[LDA] P42/nmc tetragonal Hf0.5Zr0.5O2, Dy on 6.25% of cation sites, compensating O vacancies on 1.56% of O sites, no applied stress, one SQS realization with cell contents Hf15Zr15Dy2O63 (remark: the same calculation in r2SCAN+rVV10 missed its lab check): energy relative to the polar o-phase (Pca2_1) = 1.5 meV per formula unit
[GGA-PBEsol] antipolar orthorhombic (Pbca) ZrO2 with Si on 6.25% of the cation sites, stress-free, one quasi-random Zr30Si2O64 cell (remark: not checked against measurements): energy relative to the polar o-phase (Pca2_1) = 21.3 meV per formula unit
[GGA-PBEsol] Y,Ge-codoped m-HfO2 (P21/c), 12.5% Y and 6.25% Ge per cation site, compensating V_O on 3.12% of O sites, no applied stress, one SQS realization with cell contents Hf26Y4Ge2O62 (remark: not checked against measurements): energy relative to the polar o-phase (Pca2_1) = -36.5 meV per formula unit
[LDA] antipolar orthorhombic Hf0.5Zr0.5O2 (space group Pbca) with substitutional molybdenum at 12.5% of cation sites and charge-compensating vacancies at 6.25% of cation sites, no applied stress, one SQS realization with cell contents Zr14Hf12Mo4O64 (remark: not checked against measurements): energy relative to the polar o-phase (Pca2_1) = -11.9 meV per formula unit
[LDA] tetragonal P42/nmc phase of HfO2 with Al (6.25% of cation sites) and Si (3.12% of cation sites), charge-balanced by vacancies on 1.56% of the O sublattice, no applied stress, one SQS realization with cell contents Hf29Al2SiO63 (remark: the same calculation in r2SCAN+rVV10 missed its lab check; the tetragonal cell is distorted, and is tetragonal only on average): energy relative to the polar o-phase (Pca2_1) = -25.1 meV per formula unit
[r²SCAN] tetragonal (P42/nmc) Hf0.5Zr0.5O2 doped with Al on 6.25% of the cation sites, with compensating vacancies on 1.56% and uncompensated vacancies on 1.56% of the O sites, no applied stress, one SQS realization with cell contents Hf15Zr15Al2O62 (remark: the same calculation in r2SCAN+rVV10 missed its lab check; the tetragonal cell has distorted in this method): energy relative to the polar o-phase (Pca2_1) = 22.3 meV per formula unit
[r2SCAN+rVV10] P42/nmc tetragonal Hf0.5Zr0.5O2, Ni on 6.25% of cation sites, compensating O vacancies on 3.12% of O sites, no applied stress, one SQS realization with cell contents Hf15Zr15Ni2O62 (remark: this method missed its lab check): energy relative to the polar o-phase (Pca2_1) = 2.4 meV per formula unit
[GGA-PBEsol] monoclinic (P21/c) ZrO2 with Gd on 3.12% of the cation sites, Sc on 3.12% of the cation sites and compensating vacancies on 1.56% of the O sites, stress-free, one quasi-random Zr30GdScO63 cell (remark: not checked against measurements): energy relative to the polar o-phase (Pca2_1) = -46.8 meV per formula unit
[LDA] tetragonal P42/nmc phase of Hf0.5Zr0.5O2 with La (12.5% of cation sites) and Si (6.25% of cation sites), charge-balanced by vacancies on 3.12% of the O sublattice, no applied stress, one SQS realization with cell contents Hf13Zr13La4Si2O62 (remark: the same calculation in r2SCAN+rVV10 missed its lab check; the tetragonal cell is distorted, and is tetragonal only on average): energy relative to the polar o-phase (Pca2_1) = -62.7 meV per formula unit
[r2SCAN+rVV10] Ge-substituted ZrO2 (monoclinic, P21/c) with a Ge cation fraction of 6.25%, no applied stress, one SQS realization with cell contents Zr30Ge2O64 (remark: not checked against measurements): energy relative to the polar o-phase (Pca2_1) = -28.2 meV per formula unit
[HSE06 on r2SCAN+rVV10 geometries] tetragonal (P42/nmc) Hf0.5Zr0.5O2 with Mn on 6.25% of the cation sites and compensating vacancies on 3.12% of the O sites, stress-free, one quasi-random Hf15Zr15Mn2O62 cell (remark: the same calculation in r2SCAN+rVV10 missed its lab check): energy relative to the polar o-phase (Pca2_1) = 12.4 meV per formula unit
[LDA] tetragonal HfO2:Ca,Mo (P42/nmc, 6.25% Ca and 6.25% Mo relative to all cations), no applied stress, one SQS realization with cell contents Hf28Ca2Mo2O64 (remark: the same calculation in r2SCAN+rVV10 missed its lab check; the tetragonal cell is distorted, and is tetragonal only on average): energy relative to the polar o-phase (Pca2_1) = 8.8 meV per formula unit